First-principles data

We ran PBEsol ΔSCF on r2SCAN+rVV10 geometries on a surface Si atom (bonded to H and 2 Si, and to F of the adsorbate; 0.1 Å above the adsorbate-free surface's top heavy atom) beside adsorbed atomic F on 2×1-reconstructed Si(100) slab with both atoms of every dimer singly H-terminated (adsorbed at an areal density of 0.85/nm²) (remark: its lab check passed, but had no case like this; a bond of the surface opens) and found that its Si 2p3/2 core-level binding energy (CLBE, from the surface's pre-adsorption vacuum level, aligned to one measured peak) is 105.17 eV and its Si 2p3/2 relative binding energy (substrate line set to zero) is 1.18 eV.